DFT results

Formula & Space group & Case & Functional & Remark & Transition level ε(1+/1-) measured down from the CBM [eV] \\
\hline
Cl on O's site in amorphous In-Ga oxide (In:Ga = 1:5) & - & at an O site originally bonded to Ga at 1.87 Å, Ga at 1.91 Å, Ga at 1.92 Å & HSE06 (relaxed in HSE06) & a learned potential made the glass; not checked against measurements; one site in one model; one of its charges may have a lower form; includes a lasting rearrangement of the glass & -1.01 \\
ordered GeSe$_{0.75}$S$_{0.25}$ & P$\bar{1}$ & substitutional chlorine on the selenium site, ordered alloy, Wyckoff position 2i, coordinated by 3 Ge at an average distance of 2.56 Å & DFT-HSE06 & this method missed its lab check & 0.17 \\